Calculated properties

* ruthenium (0001) surface with adsorbed O from an O₂ exposure of 300 × 10⁻⁶ Torr·s at 600 K: PET-MAD (a learned potential) differential O adsorption energy at the final coverage -2.10 eV, mean adsorption energy of oxygen -3.11 eV
* N hopping along Si⁰-Ge(for Si³⁺)-CH2(for O) at a Si(110)/SiO2 interface, model A (entry 19: Si-Si 2.37 Å, Si-O-Si 139°) at +4.4% strain: PET-MAD (a learned potential) ΔE of the hop 0.292 eV, Em 3.33 eV
* the insertion of GeH(NH2) into H3Si-SiH3: CCSD(T) at the basis limit ΔE‡_ins 68.61 kJ/mol, E(products) − E(reactants) -92.69 kJ/mol, singlet–triplet separation of the inserting reagent 192.41 kJ/mol
* Rh Σ3(111) grain boundary with vacancies at both the loose site and the tight site (4-fold supercell): r²SCAN (our DFT code, relaxing) grain boundary segregation energy per defect -0.141 eV, excess volume Vex 0.820 Å, GB resistance-area product (RA) 0.5024 fΩ m²
* Zn hopping along Si³⁺-O-Si⁴⁺ at a Si(001)/SiO2 interface, model B (across 1: Si-O-Si 123°) at +1.4% strain: HSE06 (CP2K, on relaxed structures, arrangements: 3, test path: True) ΔE of the hop -0.447 eV, Em 0.807 eV
* Al_i in the a-Mo₀.₃₃Si₀.₆₇ layer of a contact to Si (site 2, coordination 1 Mo + 5 Si, sample 3): r²SCAN (VASP, relaxed) segregation energy relative to the bulk -0.993 eV, electron injection barrier shift -0.063 eV, dopant-induced volume change ΔV 0.646 Å3
* P hopping along Si³⁺-O-Sn(for Si³⁺) at a Si(001)/SiO2 interface, model B (across 6: Si-O-Si 137°): PET-MAD (a learned potential) ΔE of the hop -0.429 eV, Em 0.486 eV
* the insertion of B(NH2) into H3C-SiH3: ωB97M-V (PySCF) ΔE‡_ins 66.37 kJ/mol, E(products) − E(reactants) -268.30 kJ/mol, singlet–triplet separation of the inserting reagent 219.33 kJ/mol
* oxygen on Nb(110), after 3 L of O2 at 350 K: PET-MAD (a learned potential) differential O adsorption energy at the final coverage -5.06 eV, mean adsorption energy of oxygen -5.72 eV
* oxygen adsorbed on Fe(110) strained by +2%: PET-MAD (a learned potential) O adatom adsorption energy (1/4 ML) -4.91 eV, energy of adsorption of additional oxygen from 1/4 up to 1/2 monolayer coverage -3.51 eV, differential Ead of O (θ from 1/2 to 1 ML) -2.96 eV, out-of-plane O vibration frequency at 1/4 monolayer 465 cm-1
* Si hopping along Pb(for Si³⁺)-O-Si⁴⁺ at a Si(110)/SiO2 interface, model D (across 28: Si-O-Si 158°): PET-MAD (a learned potential) defect formation energy relative to the atom in c-Si -0.538 eV, ΔE of the hop -1.71 eV
* (510) Σ13 coincidence-site-lattice boundary of molybdenum with an interstitial boron atom in hole 1: r²SCAN (VASP, on a learned potential's structure, coarse mesh) grain boundary segregation energy per defect -3.68 eV, interfacial energy of the grain boundary -0.393 J m⁻²